Simulation summary

monoclinic Te6As7P (Pm) was studied in r2SCAN+D3(BJ), where its mean density of states in a window of roughly ±0.4 eV centred on EF equals 0.201 states/eV per atom.
The O_N defect in tetragonal Hf4CN (I41md) (1 in 6) was studied in hybrid DFT (HSE06), where its mean density of states in a window of roughly ±0.4 eV centred on EF equals 0.347 states/eV per atom.